[r2SCAN (VASP)] oxygen on W(110), after 1000 L of O2 at 250 K: differential E_ads(O) at final coverage = -3.52 eV, average adsorption energy E_ads per oxygen adatom = -4.00 eV
[the mean of r2SCAN and BEEF-vdW] O on the Pt(111) surface under +2% strain following a 1000 L O2 exposure at 250 K: differential E_ads(O) at final coverage = -1.24 eV, average adsorption energy E_ads per oxygen adatom = -1.24 eV
[PET-MAD (a learned potential)] oxygen on a monolayer of Pd on Au(111), after 300 L of O2 at 350 K: differential E_ads(O) at final coverage = -1.42 eV, average adsorption energy E_ads per oxygen adatom = -1.96 eV
[PET-MAD (a learned potential)] O/Zr(0001) after exposure to 3 L of O2 at 350 K: differential E_ads(O) at final coverage = -6.76 eV, average adsorption energy E_ads per oxygen adatom = -6.94 eV